Q: What does HSE06 give for a Ga atom occupying a Si lattice site (12-fold site) in Ti10Si7 (titanium silicide) (#162) (1 out of 14)?
A: The DOS within ~0.4 eV of EF is 0.514 states/eV per atom.

Q: What does LDA give for the (1 0 0) surface plane of GaAl2As3 (gallium aluminum arsenide) (#31) (slab thickness = 6.0 Å) (remark: doubtful: it includes the strain energy of another functional's geometry)?
A: The surface energy per unit area is 0.9 J m-2.

Q: What does BEEF-vdW give for the (0 1 0) surface plane of Y6C2N (#12) (slab thickness = 7.1 Å)?
A: The DOS within ~0.2 eV of EF is 1.015 states/eV per atom.

Task: estimate the HSE06 result for the (10-10) surface plane of intermetallic Mg3Y3IrZn2 (#189) (slab thickness = 12.3 Å).
Answer: DOS within ~0.2 eV of EF 0.800 states/eV per atom